Bi3Ca2Zn2 in P-1, neutral native Bi interstitial (Bi_i), supercell of 28 atoms; PBEsol; near-Fermi-level density of states (DOS, window half-width ≈ 0.4 eV) 0.316 states/eV per atom